DFT results

rev-vdW-DF2 run on Mo(C6H6)2* → Mo(C6H6)* + C6H6* on Mo(110) with 1.1 C6H6/nm² preadsorbed, surface cell area 1.75 nm² (remark: this method missed its lab check on clean surfaces' barriers; the barrier may be too high, as the path starts above the reactants' lowest state; a lower path, on which other bonds change too, may exist; the path may rise further; any barrier to entering the layer is left out; only an estimate, as no saddle converged) finished: transition-state energy referenced to the vapour-phase reactant = -0.18 eV
optB88-vdW//rev-vdW-DF2 run on RuH2(PF3)4* dissociation into RuH2(PF3)3* and PF3* on O-precovered Ru(0001) (7.5 O/nm²), surface cell area 1.59 nm² (remark: the same calculation in rev-vdW-DF2 missed its lab check on clean surfaces' barriers; an earlier saddle may be higher; further bonds break past the saddle) finished: transition-state energy referenced to the vapour-phase reactant = -0.94 eV